Compound; Case; Method; (+/2+) charge transition level above the VBM [eV]; (+/2+) charge transition level below the CBM [eV]; (-/+) charge transition level above the VBM [eV]; (-/+) charge transition level below the CBM [eV]
α-Mo₃Bi₂O₁₂; substitutional Nb impurity at the Mo site (Nb_Mo), 4e site (0.42, 0.65, 0.11); HSE06; 0.84; 2.84; 0.85; 2.84